Q: What does ωB97X-D3(BJ) give for gaseous SiH2(NHtBu)2⁺ (doublet, cation of: bis(tert-butylamino)silane (BTBAS))?
A: The lowest Hirshfeld spin population on one tert-butylamido ligand is 0.09 and the highest Hirshfeld spin population on one tert-butylamido ligand is 0.87.